Calculated properties

At the r²SCAN with HSE06 band edges level, S substituting for N in Ca₅Si₂N₆ (space group C2/m) (site 4i at 0.36 0 0.07) shows a ZPL position for hole capture by a center of charge -1 of 2.08 eV, a lattice reorganization energy λ (h⁺ capture, initial q = -1) of 1.09 eV, an avg. phonon energy (h⁺ capture at q = -1) of 54 meV, a classical hole capture barrier (q = -1) of 0.23 eV, an emission maximum assuming radiative hole capture by a center of charge -1 of 0.99 eV and an emission bandwidth at 300 K for hole capture by a center of charge -1 of 0.65 eV.

According to r²SCAN, the (011) surface of Sr2GeO4 (space group P21/c) (ending in O over O, O and Ge, from the bulk band edges) has an ionization energy of 6.56 eV.

At the r²SCAN level, tetragonal pentatantalum trisilicide (110) (top layer Ta₂Si₂, then 2 Ta) shows an E_vac − EF of 4.38 eV.

At the HSE level, Mg substituting for In in BaIn₂O₄ (space group P2₁/m) (site 2e at 0.84 0.25 0.89) (remark: further charges may be stable) shows a (1+/0) charge transition level above the VBM of 0.58 eV, a (1+/0) charge transition level below the CBM of 3.12 eV, a (0/1-) charge transition level above the VBM of 0.61 eV and a (0/1-) charge transition level below the CBM of 3.10 eV.

At the HSE level, B substituting for Si in 4H-silicon carbide shows a net spin moment at charge 0 of 1 Bohr magnetons and a net spin moment at charge -1 of 0 Bohr magnetons.

At the r²SCAN+U level, the (110) surface of Ni2Ge3O8 (space group C2/m) (ending in O over O and Ni) shows a site-projected magnetic moment of the outermost Ni atoms of 1.64 Bohr magnetons.

At the r²SCAN level, Tm₂ZnS₄ (110) (space group Pnma) (top layer 2 S, then ZnS₂, from the bulk band edges) (remark: 4f levels left out) shows an ionization energy of 6.73 eV.

According to r²SCAN+rVV10, zinc-blende CdTe (space group F-43m) has a computed minimum direct band gap with spin-orbit coupling of 0.91 eV. Experimentally, it has a band gap of 1.43 eV (zincblende, 298 K).

According to HSE, a vacancy on the O sublattice next to the H interstitial in bixbyite scandium(III) oxide (remark: the atom fills the vacancy) has a (3+/1+) charge transition level above the VBM of 2.19 eV, a (3+/1+) charge transition level below the CBM of 3.51 eV, a (1+/0) charge transition level above the VBM of 5.11 eV, a (1+/0) charge transition level below the CBM of 0.58 eV, a (0/1-) charge transition level above the VBM of 5.15 eV and a (0/1-) charge transition level below the CBM of 0.55 eV.

According to r²SCAN with HSE06 band edges, As on Se's site in Hf2N2Se (space group P63/mmc) has a number of singly occupied orbitals in the +1 charge state of 0.00, a number of singly occupied orbitals in the 0 charge state of 1 and a number of singly occupied orbitals in the -1 charge state of 0.00.

According to r²SCAN, a dilute Al solute in Ti3W (space group Fm-3m) (remark: it replaces W; with a chemical potential of -0.11 eV for the replaced atom) has a heat of solution ΔH_sol from the pure element of -1.55 eV.

At the r²SCAN level, MgPtAl (100) (space group Pnma) (top layer Mg, then Al) shows a mean of the two principal surface stresses (tension positive) of 1.6 N/m.